- substitutional Sb at the Ir site 0.6 Å below the Si-terminated IrSi(011) surface, axis convention b < a < c, Sb relaxes away from the substitutional site: RPBE on rescaled rev-vdW-DF2 geometries (remark: the same calculation in rev-vdW-DF2 missed its lab check on pure metals; metastable, as the impurity lies lower away from the site; reference state: a whole plane shifted sideways, so it may depend on the slab's size; reference state: metastable, as a structure with a displaced host atom lies lower) segregation energy relative to the equivalent site 3.5 Å below the surface (negative if this site is favored) -2.22 eV
- Ir in Fm-3m, Be solute atom at an Ir lattice site, coherent TB on (111),: RPBE on r2SCAN geometries (remark: not checked against measurements) segregation energy at the site closest to the fault plane (negative = bound) -0.163 eV
- Ru in P6$_3$/mmc, substitutional Nb on the Ru site at the maximum of the generalized stacking fault energy (GSFE) curve for 1/3[-12-10] slip on the (10-10) plane: DFT-r2SCAN (remark: not checked against measurements; the reference site may not be converged) segregation energy at the site closest to the fault plane (negative = bound) -0.589 eV
- O substituting for one Si atom in the top layer of the Co/Si-terminated CoSi(100) surface, O displaced from the lattice site after relaxation: RPBE on rescaled rev-vdW-DF2 geometries (remark: the same calculation in rev-vdW-DF2 missed its lab check on pure metals) segregation energy relative to the equivalent site 4.4 Å below the surface (negative if this site is favored) -1.93 eV
- RhAl in Pm-3m, Cu on Al's site at the antiphase boundary on (110), with a shift of 1/2[1-11], after sliding sideways from the ideal structure: RPBE on r2SCAN geometries (remark: not checked against measurements) segregation energy at the site closest to the fault plane (negative = bound) 0.520 eV, segregation energy at the lowest-energy site near the fault (negative = bound) 0.274 eV
- Mo in Im-3m, substitutional Ca on the Mo site at the maximum of the generalized stacking fault energy (GSFE) curve for 1/2[1-11] slip on the (110) plane: RPBE on r2SCAN geometries (remark: not checked against measurements) segregation energy at the site closest to the fault plane (negative = bound) -0.668 eV
- InAs in F-43m, silicon on an indium site at an antiphase domain boundary lying on (110), after shear displacement parallel to the boundary plane, starting from the ideal structure, defect charge q = +1: DFT-r2SCAN (remark: not checked against measurements; the reference site may not be converged) segregation energy at the site closest to the fault plane (negative = bound) -0.201 eV
- Cu in Fm-3m, Mn solute atom at an Cu lattice site, coherent TB on (111),: PBEsol on r2SCAN geometries (remark: not checked against measurements) segregation energy at the site closest to the fault plane (negative = bound) 0.013 eV, segregation energy at the lowest-energy site near the fault (negative = bound) -0.005 eV
- C in place of one Ti atom 0.2 Å below the TiN(100) surface, C displaced from the lattice site after relaxation: RPBE on rescaled rev-vdW-DF2 geometries (remark: the same calculation in rev-vdW-DF2 missed its lab check on pure metals; a host atom moved far off its site; reference state: run without spin, though it may be magnetic) segregation energy relative to the equivalent site 4.2 Å below the surface (negative if this site is favored) -2.07 eV
- ZnSe in F-43m, Ag solute atom at an Zn lattice site, coherent TB on (111),, rotational twin, defect charge q = -1: PBEsol on r2SCAN geometries (remark: not checked against measurements) dopant segregation energy at the site closest to the fault plane, taken from the side of the polar fault with the lower dopant energy, negative values meaning segregation is favored -0.007 eV
- TiSi$_2$ in Fddd, Ga substituting for Si at the (001) stacking fault, 1/4[110] shift, indexed in the cell with c > a > b: PBEsol on r2SCAN geometries (remark: not checked against measurements) segregation energy at the site closest to the fault plane (negative = bound) 0.001 eV, segregation energy at the lowest-energy site near the fault (negative = bound) -0.023 eV
- Zr in P6$_3$/mmc, Ta substituting for Zr at the I2 intrinsic stacking fault on (0001): RPBE on r2SCAN geometries (remark: not checked against measurements) segregation energy at the site closest to the fault plane (negative = bound) -0.112 eV